Computed values

Crystal  Symmetry  Case  Functional  Remark  Result
GaAl₃PAs₃  P3m1  neutral V_As defect (next to 3 Al and 1 Ga), simulation box of 32 atoms  PBEsol+D3  doubtful: the moment doesn't fit the electron count, so bands are partly filled on this k-mesh  total magnetic moment per cell 0.665 Bohr magnetons; largest local spin magnetic moment μ_spin 0.050 Bohr magnetons
indium sulphide  P1̄  P_S defect (site 1 of 3), substituted fraction x = 1/18  r²SCAN  doubtful  total magnetic moment per cell 0.998 Bohr magnetons
Mn₂FeAl  F4̄3m  neutral Mn_Fe defect, simulation box of 32 atoms  BEEF-vdW  doubtful: a reported test of magnetic order or of stability may not show what is said of it  total magnetic moment per cell 55.06 Bohr magnetons; largest local spin magnetic moment μ_spin 2.990 Bohr magnetons
Cu2CdSnTe4  I-42m  Fe substituting for Cu, 1 in 8  BEEF-vdW  -  total magnetic moment per cell 3.088 Bohr magnetons; largest local spin magnetic moment μ_spin 2.853 Bohr magnetons
KLi2SbSe4  I-42m  Bi substituting for Se, 1 in 16  MS1  doubtful  total magnetic moment per cell 0.332 Bohr magnetons; largest local spin magnetic moment μ_spin 0.090 Bohr magnetons
Ga₄Al₃P₃As₄  Cm  Hg_Al defect (next to 2 As and 2 P), substituted fraction x = 1/6  HSE  doubtful  total magnetic moment per cell 0.000 Bohr magnetons; largest local spin magnetic moment μ_spin 0.000 Bohr magnetons
baddeleyite (zirconium oxide)  -  Ru_Zr defect, 12.5% Ru substitution  BLYP  -  total magnetic moment per cell 2 Bohr magnetons; largest local spin magnetic moment μ_spin 1.400 Bohr magnetons
Cs₂NaAsBr₆  Fm3̄m  neutral Hᵢ defect, simulation box of 30 atoms  BEEF-vdW  -  total magnetic moment per cell 1 Bohr magnetons; largest local spin magnetic moment μ_spin 0.176 Bohr magnetons
BaLaCuS₃  Pnma  As_S defect (site 1 of 3), substituted fraction x = 1/24  r²SCAN+D4  -  total magnetic moment per cell 0.994 Bohr magnetons; largest local spin magnetic moment μ_spin 0.174 Bohr magnetons
Li₄NpO₅  I4/m  neutral Hᵢ defect, simulation box of 30 atoms  r²SCAN  -  total magnetic moment per cell 4 Bohr magnetons; largest local spin magnetic moment μ_spin 2.046 Bohr magnetons
SnGe₁₀Si  P3m1  neutral V_Ge defect (site 9 of 10), simulation box of 48 atoms  GGA-PBEsol  doubtful  total magnetic moment per cell 0.202 Bohr magnetons; largest local spin magnetic moment μ_spin 0.027 Bohr magnetons
YScAs₂O₈  I4̄m2  neutral V_As defect (site 1 of 2), simulation box of 36 atoms  r²SCAN  -  total magnetic moment per cell 5 Bohr magnetons; largest local spin magnetic moment μ_spin 1.101 Bohr magnetons
Sc2Co3Al  R-3m  Cd substituting for Al, 1 in 4  AM05+SOC  doubtful: the result may owe much to the strain of another method's geometry  total magnetic moment per cell 10.44 Bohr magnetons; largest local spin magnetic moment μ_spin 1.030 Bohr magnetons; largest magnitude of the atomic orbital moment μL 0.073 Bohr magnetons
InCuFe₂Se₄  I4̄2m  neutral V_Fe defect, simulation box of 32 atoms  SOGGA11  doubtful: the moment doesn't fit the electron count, so bands are partly filled on this k-mesh  total magnetic moment per cell 4.525 Bohr magnetons; largest local spin magnetic moment μ_spin 3.267 Bohr magnetons
Ca2AgO6I  R3  Pd substituting for Ag, 1 in 4  GGA-PBEsol  -  total magnetic moment per cell 0.999 Bohr magnetons; largest local spin magnetic moment μ_spin 0.705 Bohr magnetons
Cr₄InGeC₂  P6̄m2  Al_Ge defect, substituted fraction x = 1/4  DFT-LDA  doubtful: the cells may be in different spin or electronic states, so their differences needn't come from the stated change  total magnetic moment per cell 0.080 Bohr magnetons
TiMn₂S₆  P3̄m1  neutral V_S defect (site 2 of 3), simulation box of 36 atoms  N12  doubtful: the moment doesn't fit the electron count, so bands are partly filled on this k-mesh  total magnetic moment per cell 23.43 Bohr magnetons; largest local spin magnetic moment μ_spin 2.834 Bohr magnetons
rock-salt PbSe  Fm-3m  Zr substituting for Pb, 1 in 16  MS-PBEl  doubtful: the moment doesn't fit the electron count, so bands are partly filled on this k-mesh  total magnetic moment per cell 0.997 Bohr magnetons; largest local spin magnetic moment μ_spin 0.133 Bohr magnetons
BaAl₂Se₂Te₂  Cccm  neutral V_Al defect, simulation box of 28 atoms  GGA-PBEsol  -  total magnetic moment per cell 1 Bohr magnetons; largest local spin magnetic moment μ_spin 0.246 Bohr magnetons
Ga₄Al₂NP₅  P3m1  neutral V_Al defect (site 2 of 2), simulation box of 36 atoms  r²SCAN  doubtful  total magnetic moment per cell 1 Bohr magnetons
YInGeS₄  P2₁  Br_S defect (site 1 of 4), substituted fraction x = 1/16  r²SCAN  -  total magnetic moment per cell 1 Bohr magnetons; largest local spin magnetic moment μ_spin 0.218 Bohr magnetons
tavorite FeSO₄F  C2/c  Br_O defect (site 1 of 2), substituted fraction x = 1/16  r²SCAN  not the ground state  total magnetic moment per cell 19 Bohr magnetons; largest local spin magnetic moment μ_spin 4.019 Bohr magnetons
antifluorite Mg2Ge  Fm-3m  Ru substituting for Mg, 1 in 32  DFT-LDA  doubtful: the moment doesn't fit the electron count, so bands are partly filled on this k-mesh  total magnetic moment per cell 1 Bohr magnetons; largest local spin magnetic moment μ_spin 0.501 Bohr magnetons
YSi₃  I4/mmm  vanadium-on-yttrium substitution (site 2 of 2), substituted fraction x = 1/8  HSE  doubtful  total magnetic moment per cell 2.684 Bohr magnetons
lithium tetrathiophosphate  Pmn2₁  I_S defect (site 2 of 3), substituted fraction x = 1/16  r²SCAN+D3(BJ)-ATM  -  total magnetic moment per cell 1 Bohr magnetons; largest local spin magnetic moment μ_spin 0.264 Bohr magnetons
KHgC₃N₃S₃  P2₁/m  B_C defect (site 3 of 3), substituted fraction x = 1/12  GGA-PBEsol  -  total magnetic moment per cell 1 Bohr magnetons; largest local spin magnetic moment μ_spin 0.265 Bohr magnetons
zinc telluride  -  Ge_Te defect, substituted fraction x = 1/16  DD-RSH-CAM  doubtful  total magnetic moment per cell 0.250 Bohr magnetons; largest local spin magnetic moment μ_spin 0.057 Bohr magnetons
NaLa2FeO6  R-3  neutral La vacancy, 30-atom cell  GGA-PBEsol  -  total magnetic moment per cell 12 Bohr magnetons; largest local spin magnetic moment μ_spin 2.207 Bohr magnetons
orthorhombic SrCuO₂  -  Ru_Cu defect, substituted fraction x = 1/8  HSEsol  doubtful: the run may have ended in a false, metastable or unconverged electronic or spin state  total magnetic moment per cell 7 Bohr magnetons
2H-WTe2  P63/mmc  Pb substituting for W, 1 in 8  r²SCAN+rVV10  doubtful: the moment doesn't fit the electron count, so bands are partly filled on this k-mesh  total magnetic moment per cell 1.5 Bohr magnetons; largest local spin magnetic moment μ_spin 0.396 Bohr magnetons
Li₇TaO₆  R3  Pt_Li defect (site 1 of 3), substituted fraction x = 1/28  r²SCAN+rVV10  -  total magnetic moment per cell 1 Bohr magnetons; largest local spin magnetic moment μ_spin 0.560 Bohr magnetons
TiVO₃  R3̄  N_O defect, substituted fraction x = 1/24  GGA-PBEsol  doubtful  total magnetic moment per cell 0.140 Bohr magnetons; largest local spin magnetic moment μ_spin 1.493 Bohr magnetons